Relaxed structures from a DFT study of a neutral Ga atom on Si's site in clean Si(001)-2×1, strained by +3.0% in its plane

They can include metastable forms and reference structures, such as a clean host or a free molecule. Learned potentials proposed many of the starting structures, and made any amorphous part.

A slab (GaH32Si223, net moment 3 μB), relaxed in r2SCAN+rVV10 with the first 64 atoms held:
256
Lattice="15.836 0 0 0 15.836 0 0 0 30" pbc="T T F"
H 1.154 1.98 6
H 2.805 1.98 6
H 5.113 1.98 6
H 6.764 1.98 6
H 9.072 1.98 6
H 10.723 1.98 6
H 13.031 1.98 6
H 14.682 1.98 6
H 1.154 5.939 6
H 2.805 5.939 6
H 5.113 5.939 6
H 6.764 5.939 6
H 9.072 5.939 6
H 10.723 5.939 6
H 13.031 5.939 6
H 14.682 5.939 6
H 1.154 9.898 6
H 2.805 9.898 6
H 5.113 9.898 6
H 6.764 9.898 6
H 9.072 9.898 6
H 10.723 9.898 6
H 13.031 9.898 6
H 14.682 9.898 6
H 1.154 13.857 6
H 2.805 13.857 6
H 5.113 13.857 6
H 6.764 13.857 6
H 9.072 13.857 6
H 10.723 13.857 6
H 13.031 13.857 6
H 14.682 13.857 6
Si 0 1.98 6.942
Si 3.959 1.98 6.942
Si 7.918 1.98 6.942
Si 11.877 1.98 6.942
Si 0 5.939 6.942
Si 3.959 5.939 6.942
Si 7.918 5.939 6.942
Si 11.877 5.939 6.942
Si 0 9.898 6.942
Si 3.959 9.898 6.942
Si 7.918 9.898 6.942
Si 11.877 9.898 6.942
Si 0 13.857 6.942
Si 3.959 13.857 6.942
Si 7.918 13.857 6.942
Si 11.877 13.857 6.942
Si 0 0 8.273
Si 3.959 0 8.273
Si 7.918 0 8.273
Si 11.877 0 8.273
Si 0 3.959 8.273
Si 3.959 3.959 8.273
Si 7.918 3.959 8.273
Si 11.877 3.959 8.273
Si 0 7.918 8.273
Si 3.959 7.918 8.273
Si 7.918 7.918 8.273
Si 11.877 7.918 8.273
Si 0 11.877 8.273
Si 3.959 11.877 8.273
Si 7.918 11.877 8.273
Si 11.877 11.877 8.273
Si 1.979 0 9.598
Si 5.938 0 9.604
Si 9.897 0 9.598
Si 13.856 0.001 9.603
Si 1.98 3.959 9.598
Si 5.939 3.959 9.604
Si 9.898 3.959 9.597
Si 13.857 3.959 9.604
Si 1.979 7.918 9.598
Si 5.938 7.918 9.604
Si 9.897 7.918 9.598
Si 13.856 7.918 9.604
Si 1.98 11.877 9.598
Si 5.939 11.877 9.604
Si 9.898 11.877 9.597
Si 13.857 11.876 9.603
Si 1.98 1.979 10.924
Si 5.939 1.98 10.934
Si 9.897 1.98 10.922
Si 13.856 1.98 10.935
Si 1.98 5.939 10.923
Si 5.939 5.938 10.935
Si 9.897 5.939 10.923
Si 13.856 5.939 10.935
Si 1.98 9.897 10.923
Si 5.938 9.897 10.934
Si 9.897 9.898 10.923
Si 13.857 9.897 10.935
Si 1.979 13.857 10.923
Si 5.939 13.857 10.933
Si 9.898 13.856 10.923
Si 13.857 13.857 10.931
Si 0.007 1.98 12.258
Si 3.953 1.981 12.257
Si 7.925 1.98 12.257
Si 11.869 1.98 12.257
Si 0.007 5.938 12.257
Si 3.952 5.939 12.257
Si 7.925 5.938 12.257
Si 11.869 5.939 12.256
Si 0.007 9.896 12.257
Si 3.952 9.897 12.257
Si 7.925 9.897 12.257
Si 11.87 9.897 12.257
Si 0.005 13.856 12.254
Si 3.953 13.857 12.256
Si 7.924 13.856 12.256
Si 11.872 13.857 12.254
Si 0.01 -0.001 13.583
Si 3.953 0.001 13.584
Si 7.93 0 13.583
Si 11.871 -0.001 13.583
Si 0.009 3.96 13.587
Si 3.947 3.96 13.586
Si 7.925 3.959 13.586
Si 11.863 3.96 13.585
Si 0.012 7.917 13.587
Si 3.953 7.918 13.586
Si 7.93 7.917 13.586
Si 11.868 7.918 13.586
Si 0.007 11.878 13.583
Si 3.947 11.878 13.584
Si 7.924 11.877 13.585
Si 11.868 11.878 13.582
Si 1.982 -0.001 14.93
Si 5.944 0.001 14.891
Si 13.858 0.002 14.892
Si 1.978 3.961 14.939
Si 5.935 3.96 14.893
Si 9.893 3.96 14.938
Si 13.852 3.96 14.888
Si 1.984 7.916 14.937
Si 5.943 7.916 14.893
Si 9.899 7.917 14.938
Si 13.858 7.917 14.891
Si 1.976 11.879 14.933
Si 5.933 11.876 14.892
Si 9.897 11.878 14.928
Si 13.855 11.875 14.891
Si 9.902 15.834 14.932
Si 5.938 1.981 16.21
Si 13.856 1.984 16.21
Si 5.938 5.938 16.215
Si 13.855 5.937 16.209
Si 5.937 9.896 16.211
Si 13.857 9.895 16.212
Si 5.938 13.857 16.21
Si 13.858 13.856 16.207
Si 1.978 1.975 16.269
Si 9.899 1.976 16.269
Si 1.985 5.94 16.28
Si 9.891 5.938 16.281
Si 1.979 9.9 16.268
Si 9.899 9.904 16.267
Si 1.984 13.859 16.271
Si 9.896 13.854 16.27
Si 3.989 1.979 17.565
Si 7.89 1.98 17.564
Si 11.91 1.983 17.569
Si 15.802 1.984 17.567
Si 3.998 5.94 17.582
Si 7.878 5.939 17.582
Si 11.909 5.938 17.57
Si 15.801 5.939 17.567
Si 3.987 9.893 17.565
Si 7.89 9.9 17.562
Si 11.908 9.896 17.569
Si 15.805 9.892 17.569
Si 3.996 13.86 17.573
Si 7.883 13.852 17.571
Si 11.91 13.852 17.563
Si 15.806 13.861 17.564
Si 3.991 0.007 18.903
Si 15.778 0.005 18.893
Si 4.027 3.948 18.896
Si 7.875 3.948 18.905
Si 11.937 3.963 18.905
Si 15.817 3.963 18.897
Si 3.996 7.926 18.907
Si 7.841 7.934 18.894
Si 11.9 7.917 18.9
Si 15.779 7.91 18.903
Si 4.022 11.874 18.89
Si 7.882 11.872 18.905
Si 11.94 11.876 18.898
Si 15.814 11.879 18.884
Si 7.853 15.834 18.89
Si 11.91 15.832 18.885
Si 1.959 0.008 20.129
Si 9.879 -0.001 20.102
Si 2.008 3.973 20.129
Si 9.911 3.97 20.134
Si 1.962 7.905 20.136
Si 9.864 7.904 20.116
Si 2.005 11.874 20.109
Si 9.917 11.869 20.129
Si 5.951 3.947 20.327
Si 13.887 3.96 20.322
Si 5.921 7.939 20.33
Si 13.833 7.924 20.326
Si 5.95 11.877 20.339
Si 13.89 11.882 20.313
Si 5.924 15.825 20.338
Si 13.835 15.826 20.318
Si 1.963 2.001 21.419
Si 9.917 1.967 21.4
Si 1.973 9.898 21.399
Si 9.908 9.874 21.414
Si 1.98 13.852 21.397
Si 9.911 13.868 21.405
Si 1.966 5.926 21.461
Si 9.906 5.95 21.455
Si 5.937 1.976 21.677
Si 13.868 1.97 21.678
Ga 5.929 5.944 21.717
Si 13.87 5.94 21.691
Si 5.898 9.9 21.701
Si 13.888 9.914 21.686
Si 13.887 13.85 21.695
Si 5.905 13.851 21.702
Si 0.091 1.869 22.904
Si 3.858 2.001 22.908
Si 8.031 1.974 22.888
Si 11.796 2.068 22.885
Si 11.81 5.838 22.907
Si 0.081 6.05 22.922
Si 0.121 9.816 22.908
Si 8.005 9.852 22.9
Si 3.806 9.979 22.928
Si 11.808 9.997 22.885
Si 3.82 13.752 22.92
Si 11.794 13.762 22.89
Si 0.133 13.945 22.91
Si 8.009 13.89 22.884
Si 3.847 5.942 22.964
Si 8.02 5.972 22.96
Si 9.019 3.981 23.635
Si 1 11.878 23.603
Si 8.964 11.871 23.594
Si 2.928 15.809 23.612
Si 11.04 15.834 23.645
Si 0.758 3.953 23.691
Si 2.871 7.94 23.658
Si 11.084 7.927 23.659
Si 8.759 0.008 23.958
Si 3.075 3.967 23.976
Si 8.811 7.921 23.988
Si 11.244 3.943 24.242
Si 11.186 11.877 24.211
Si 0.637 7.941 24.298
Si 3.219 11.871 24.269
Si 0.697 15.83 24.277

A slab (GaH32Si223, net moment 3 μB), relaxed in r2SCAN+rVV10 with the first 64 atoms held:
256
Lattice="15.836 0 0 0 15.836 0 0 0 30" pbc="T T F"
H 1.154 1.98 6
H 2.805 1.98 6
H 5.113 1.98 6
H 6.764 1.98 6
H 9.072 1.98 6
H 10.723 1.98 6
H 13.031 1.98 6
H 14.682 1.98 6
H 1.154 5.939 6
H 2.805 5.939 6
H 5.113 5.939 6
H 6.764 5.939 6
H 9.072 5.939 6
H 10.723 5.939 6
H 13.031 5.939 6
H 14.682 5.939 6
H 1.154 9.898 6
H 2.805 9.898 6
H 5.113 9.898 6
H 6.764 9.898 6
H 9.072 9.898 6
H 10.723 9.898 6
H 13.031 9.898 6
H 14.682 9.898 6
H 1.154 13.857 6
H 2.805 13.857 6
H 5.113 13.857 6
H 6.764 13.857 6
H 9.072 13.857 6
H 10.723 13.857 6
H 13.031 13.857 6
H 14.682 13.857 6
Si 0 1.98 6.942
Si 3.959 1.98 6.942
Si 7.918 1.98 6.942
Si 11.877 1.98 6.942
Si 0 5.939 6.942
Si 3.959 5.939 6.942
Si 7.918 5.939 6.942
Si 11.877 5.939 6.942
Si 0 9.898 6.942
Si 3.959 9.898 6.942
Si 7.918 9.898 6.942
Si 11.877 9.898 6.942
Si 0 13.857 6.942
Si 3.959 13.857 6.942
Si 7.918 13.857 6.942
Si 11.877 13.857 6.942
Si 0 0 8.273
Si 3.959 0 8.273
Si 7.918 0 8.273
Si 11.877 0 8.273
Si 0 3.959 8.273
Si 3.959 3.959 8.273
Si 7.918 3.959 8.273
Si 11.877 3.959 8.273
Si 0 7.918 8.273
Si 3.959 7.918 8.273
Si 7.918 7.918 8.273
Si 11.877 7.918 8.273
Si 0 11.877 8.273
Si 3.959 11.877 8.273
Si 7.918 11.877 8.273
Si 11.877 11.877 8.273
Si 1.98 0 9.597
Si 5.939 0 9.604
Si 9.898 0 9.597
Si 13.856 0 9.604
Si 1.979 3.959 9.597
Si 5.939 3.959 9.604
Si 9.897 3.959 9.597
Si 13.856 3.959 9.604
Si 1.98 7.918 9.597
Si 5.939 7.918 9.604
Si 9.898 7.918 9.597
Si 13.856 7.918 9.604
Si 1.979 11.877 9.597
Si 5.939 11.877 9.604
Si 9.897 11.877 9.597
Si 13.856 11.877 9.604
Si 1.98 1.98 10.922
Si 5.939 1.98 10.935
Si 9.897 1.98 10.922
Si 13.856 1.979 10.935
Si 1.98 5.939 10.922
Si 5.939 5.939 10.935
Si 9.897 5.939 10.922
Si 13.856 5.939 10.935
Si 1.98 9.897 10.923
Si 5.939 9.897 10.935
Si 9.897 9.898 10.922
Si 13.856 9.897 10.935
Si 1.98 13.856 10.922
Si 5.94 13.856 10.935
Si 9.898 13.856 10.922
Si 13.856 13.856 10.935
Si 0.007 1.979 12.256
Si 3.952 1.98 12.256
Si 7.926 1.979 12.257
Si 11.869 1.98 12.256
Si 0.007 5.939 12.256
Si 3.952 5.939 12.256
Si 7.926 5.939 12.257
Si 11.868 5.939 12.257
Si 0.007 9.897 12.256
Si 3.952 9.898 12.257
Si 7.927 9.897 12.258
Si 11.869 9.898 12.257
Si 0.007 13.856 12.255
Si 3.952 13.856 12.255
Si 7.927 13.856 12.257
Si 11.868 13.856 12.257
Si 0.008 0 13.584
Si 3.948 0 13.583
Si 7.928 0 13.585
Si 11.862 0 13.584
Si 0.012 3.959 13.583
Si 3.952 3.96 13.584
Si 7.931 3.959 13.585
Si 11.867 3.96 13.585
Si 0.007 7.918 13.586
Si 3.947 7.918 13.585
Si 7.927 7.918 13.587
Si 11.862 7.919 13.585
Si 0.013 11.877 13.583
Si 3.952 11.877 13.585
Si 7.933 11.876 13.586
Si 11.868 11.877 13.586
Si 1.978 0 14.933
Si 5.937 -0.002 14.887
Si 9.895 0.001 14.941
Si 13.851 0 14.886
Si 1.982 3.959 14.934
Si 5.943 3.96 14.889
Si 9.9 3.96 14.939
Si 13.858 3.96 14.887
Si 1.977 7.919 14.936
Si 5.936 7.918 14.89
Si 9.895 7.918 14.942
Si 13.851 7.919 14.889
Si 1.982 11.877 14.935
Si 5.944 11.876 14.889
Si 9.901 11.875 14.942
Si 13.86 11.878 14.888
Si 5.939 1.978 16.204
Si 13.852 1.979 16.202
Si 5.942 5.938 16.209
Si 13.85 5.939 16.205
Si 5.941 9.897 16.207
Si 13.857 9.899 16.206
Si 5.941 13.856 16.206
Si 13.857 13.858 16.206
Si 1.979 1.978 16.272
Si 9.897 1.983 16.28
Si 1.979 5.938 16.273
Si 9.896 5.937 16.281
Si 1.982 9.898 16.275
Si 9.897 9.896 16.284
Si 1.982 13.857 16.272
Si 9.898 13.857 16.28
Si 3.996 1.975 17.564
Si 7.878 1.981 17.572
Si 11.915 1.987 17.572
Si 15.795 1.977 17.559
Si 3.996 5.938 17.566
Si 7.882 5.938 17.577
Si 11.912 5.935 17.575
Si 15.795 5.94 17.56
Si 3.999 9.9 17.567
Si 7.878 9.893 17.577
Si 11.919 9.896 17.574
Si 15.8 9.9 17.566
Si 3.998 13.854 17.565
Si 7.881 13.854 17.573
Si 11.916 13.86 17.571
Si 15.802 13.86 17.565
Si 7.884 0.001 18.898
Si 11.941 0.008 18.897
Si 15.804 0.002 18.893
Si 3.988 3.955 18.89
Si 7.856 3.959 18.905
Si 11.9 3.961 18.912
Si 15.76 3.957 18.88
Si 4.025 7.919 18.89
Si 7.894 7.913 18.909
Si 11.937 7.913 18.902
Si 15.806 7.918 18.889
Si 3.995 11.878 18.895
Si 7.852 11.874 18.904
Si 11.912 11.879 18.899
Si 15.781 11.882 18.891
Si 4.022 15.831 18.891
Si 2.001 0.01 20.112
Si 9.869 3.932 20.131
Si 1.946 3.955 20.089
Si 2.002 7.91 20.108
Si 9.925 7.943 20.128
Si 1.965 11.879 20.115
Si 9.88 11.894 20.12
Si 9.917 15.822 20.117
Si 13.88 0.009 20.33
Si 5.91 3.955 20.333
Si 13.84 3.954 20.335
Si 5.956 7.917 20.333
Si 13.882 7.908 20.327
Si 5.914 11.88 20.342
Si 13.847 11.888 20.325
Si 5.956 15.829 20.329
Si 1.971 1.989 21.392
Si 9.906 1.961 21.391
Si 1.974 5.928 21.378
Si 2.002 9.898 21.398
Si 9.891 9.914 21.386
Si 1.998 13.857 21.402
Si 9.898 13.859 21.409
Ga 9.897 5.94 21.49
Si 5.911 1.973 21.696
Si 13.871 1.981 21.714
Si 5.863 5.935 21.707
Si 13.936 5.932 21.712
Si 5.935 9.892 21.705
Si 13.867 9.898 21.678
Si 5.945 13.864 21.717
Si 13.839 13.866 21.701
Si 3.824 1.899 22.91
Si 11.765 1.888 22.889
Si 8.012 1.985 22.875
Si 0.128 2.098 22.925
Si 0.165 5.811 22.924
Si 3.794 6.017 22.908
Si 3.846 9.796 22.908
Si 0.115 9.91 22.88
Si 11.779 9.885 22.874
Si 8.036 9.985 22.885
Si 0.105 13.849 22.879
Si 8.042 13.755 22.919
Si 3.846 13.961 22.908
Si 11.753 13.967 22.919
Si 7.87 5.893 22.981
Si 11.924 5.977 22.978
Si 1.033 0.049 23.606
Si 2.926 3.952 23.617
Si 1.044 7.871 23.603
Si 10.854 11.914 23.595
Si 8.947 15.801 23.606
Si 11.046 3.975 23.665
Si 8.749 7.896 23.663
Si 3.149 11.879 23.729
Si 0.865 11.881 23.923
Si 8.716 3.957 23.972
Si 11.08 7.911 23.973
Si 3.25 0.012 24.253
Si 11.173 0.018 24.285
Si 0.706 3.951 24.328
Si 3.256 7.908 24.259
Si 8.631 11.861 24.272

A slab (GaH32Si223, net moment 1 μB), relaxed in r2SCAN+rVV10 with the first 64 atoms held:
256
Lattice="15.836 0 0 0 15.836 0 0 0 30" pbc="T T F"
H 1.154 1.98 6
H 2.805 1.98 6
H 5.113 1.98 6
H 6.764 1.98 6
H 9.072 1.98 6
H 10.723 1.98 6
H 13.031 1.98 6
H 14.682 1.98 6
H 1.154 5.939 6
H 2.805 5.939 6
H 5.113 5.939 6
H 6.764 5.939 6
H 9.072 5.939 6
H 10.723 5.939 6
H 13.031 5.939 6
H 14.682 5.939 6
H 1.154 9.898 6
H 2.805 9.898 6
H 5.113 9.898 6
H 6.764 9.898 6
H 9.072 9.898 6
H 10.723 9.898 6
H 13.031 9.898 6
H 14.682 9.898 6
H 1.154 13.857 6
H 2.805 13.857 6
H 5.113 13.857 6
H 6.764 13.857 6
H 9.072 13.857 6
H 10.723 13.857 6
H 13.031 13.857 6
H 14.682 13.857 6
Si 0 1.98 6.942
Si 3.959 1.98 6.942
Si 7.918 1.98 6.942
Si 11.877 1.98 6.942
Si 0 5.939 6.942
Si 3.959 5.939 6.942
Si 7.918 5.939 6.942
Si 11.877 5.939 6.942
Si 0 9.898 6.942
Si 3.959 9.898 6.942
Si 7.918 9.898 6.942
Si 11.877 9.898 6.942
Si 0 13.857 6.942
Si 3.959 13.857 6.942
Si 7.918 13.857 6.942
Si 11.877 13.857 6.942
Si 0 0 8.273
Si 3.959 0 8.273
Si 7.918 0 8.273
Si 11.877 0 8.273
Si 0 3.959 8.273
Si 3.959 3.959 8.273
Si 7.918 3.959 8.273
Si 11.877 3.959 8.273
Si 0 7.918 8.273
Si 3.959 7.918 8.273
Si 7.918 7.918 8.273
Si 11.877 7.918 8.273
Si 0 11.877 8.273
Si 3.959 11.877 8.273
Si 7.918 11.877 8.273
Si 11.877 11.877 8.273
Si 1.98 -0.001 9.599
Si 5.939 0 9.605
Si 9.898 0 9.598
Si 13.856 0 9.605
Si 1.979 3.96 9.597
Si 5.939 3.96 9.605
Si 9.897 3.959 9.597
Si 13.856 3.96 9.605
Si 1.98 7.918 9.597
Si 5.939 7.919 9.604
Si 9.898 7.918 9.597
Si 13.856 7.918 9.604
Si 1.979 11.875 9.596
Si 5.939 11.877 9.604
Si 9.897 11.877 9.597
Si 13.856 11.877 9.604
Si 1.98 1.98 10.922
Si 5.939 1.98 10.935
Si 9.898 1.98 10.922
Si 13.856 1.98 10.935
Si 1.98 5.94 10.922
Si 5.939 5.94 10.935
Si 9.897 5.939 10.922
Si 13.856 5.94 10.935
Si 1.979 9.897 10.922
Si 5.939 9.898 10.935
Si 9.897 9.898 10.922
Si 13.856 9.898 10.935
Si 1.979 13.852 10.922
Si 5.939 13.856 10.936
Si 9.898 13.855 10.922
Si 13.855 13.856 10.936
Si 0.008 1.98 12.256
Si 3.952 1.981 12.256
Si 7.926 1.98 12.257
Si 11.869 1.98 12.257
Si 0.008 5.941 12.256
Si 3.952 5.941 12.256
Si 7.926 5.94 12.257
Si 11.868 5.941 12.257
Si 0.007 9.897 12.255
Si 3.952 9.898 12.255
Si 7.927 9.897 12.257
Si 11.868 9.898 12.257
Si 0.007 13.852 12.257
Si 3.951 13.853 12.256
Si 7.927 13.854 12.258
Si 11.868 13.854 12.258
Si 7.928 -0.001 13.584
Si 11.863 -0.001 13.583
Si 0.012 3.962 13.583
Si 3.951 3.962 13.584
Si 7.931 3.96 13.584
Si 11.868 3.961 13.585
Si 0.007 7.921 13.586
Si 3.947 7.921 13.585
Si 7.928 7.919 13.587
Si 11.862 7.921 13.586
Si 0.009 11.872 13.588
Si 3.953 11.874 13.587
Si 7.934 11.874 13.588
Si 11.867 11.875 13.589
Si 0.011 15.834 13.58
Si 3.944 15.834 13.58
Si 1.977 0.003 14.936
Si 9.895 0 14.939
Si 1.982 3.965 14.935
Si 5.942 3.961 14.888
Si 9.9 3.961 14.938
Si 13.859 3.963 14.887
Si 1.977 7.925 14.936
Si 5.936 7.92 14.889
Si 9.895 7.92 14.943
Si 13.851 7.921 14.889
Si 1.982 11.879 14.935
Si 5.947 11.87 14.893
Si 9.901 11.872 14.945
Si 13.855 11.869 14.896
Si 5.932 15.829 14.88
Si 13.857 15.831 14.88
Si 5.932 1.972 16.192
Si 13.861 1.974 16.19
Si 5.94 5.943 16.206
Si 13.851 5.945 16.205
Si 5.947 9.892 16.219
Si 13.846 9.89 16.223
Si 5.939 13.852 16.202
Si 13.86 13.855 16.203
Si 1.978 1.987 16.273
Si 9.898 1.981 16.276
Si 1.978 5.947 16.273
Si 9.897 5.94 16.28
Si 1.98 9.904 16.277
Si 9.897 9.893 16.293
Si 1.981 13.859 16.273
Si 9.899 13.855 16.279
Si 3.997 1.984 17.562
Si 7.869 1.97 17.553
Si 11.928 1.977 17.554
Si 15.794 1.988 17.561
Si 7.881 5.94 17.573
Si 11.913 5.938 17.574
Si 3.996 5.951 17.565
Si 15.795 5.952 17.562
Si 3.999 9.909 17.569
Si 7.888 9.886 17.597
Si 11.904 9.882 17.602
Si 15.799 9.909 17.57
Si 7.879 13.848 17.567
Si 3.999 13.857 17.565
Si 11.921 13.853 17.566
Si 15.802 13.864 17.567
Si 4.021 0.003 18.885
Si 11.95 0.001 18.883
Si 15.806 0.011 18.89
Si 7.841 3.947 18.872
Si 3.987 3.97 18.888
Si 11.919 3.951 18.88
Si 15.757 3.974 18.884
Si 4.019 7.933 18.892
Si 7.895 7.896 18.936
Si 11.918 7.889 18.944
Si 15.802 7.93 18.893
Si 3.999 11.886 18.903
Si 7.856 11.875 18.911
Si 11.915 11.88 18.906
Si 15.779 11.889 18.899
Si 7.882 15.83 18.887
Si 9.872 3.875 20.042
Si 2.002 0.018 20.109
Si 1.946 3.968 20.09
Si 1.998 7.925 20.112
Si 1.966 11.888 20.118
Si 9.885 11.876 20.123
Si 9.922 15.783 20.092
Si 9.904 7.891 20.207
Si 5.955 0.001 20.318
Si 13.883 0.018 20.326
Si 5.915 3.974 20.325
Si 13.835 3.979 20.341
Si 5.948 7.942 20.336
Si 13.885 7.927 20.341
Si 13.845 11.896 20.339
Si 5.921 11.892 20.353
Si 9.926 1.932 21.319
Si 1.974 1.999 21.388
Si 1.971 5.941 21.378
Si 2.002 9.91 21.406
Si 9.896 9.908 21.417
Si 9.909 13.842 21.421
Si 2.003 13.869 21.401
Ga 9.901 5.752 21.504
Si 5.905 1.989 21.673
Si 13.873 1.999 21.702
Si 5.852 5.963 21.699
Si 13.929 5.962 21.732
Si 5.949 9.91 21.728
Si 13.846 9.914 21.705
Si 5.95 13.884 21.719
Si 13.843 13.883 21.704
Si 8.026 2.021 22.804
Si 11.751 1.954 22.845
Si 3.828 1.91 22.905
Si 0.128 2.11 22.919
Si 0.166 5.832 22.927
Si 3.789 6.038 22.909
Si 3.849 9.812 22.915
Si 0.111 9.926 22.886
Si 11.757 9.882 22.915
Si 8.047 10.052 22.929
Si 8.047 13.807 22.922
Si 0.111 13.861 22.878
Si 3.85 13.973 22.908
Si 11.765 14.003 22.931
Si 11.916 6.126 23.009
Si 7.811 6.057 23.053
Si 8.979 0.025 23.59
Si 1.036 0.062 23.604
Si 2.932 3.965 23.611
Si 8.844 4.1 23.58
Si 1.045 7.892 23.614
Si 8.947 8 23.589
Si 10.88 11.946 23.609
Si 11.16 4.072 23.711
Si 3.151 11.894 23.739
Si 0.865 11.895 23.936
Si 3.254 0.026 24.251
Si 11.199 0.086 24.269
Si 0.713 3.963 24.317
Si 3.258 7.925 24.267
Si 11.178 7.989 24.254
Si 8.651 11.932 24.293
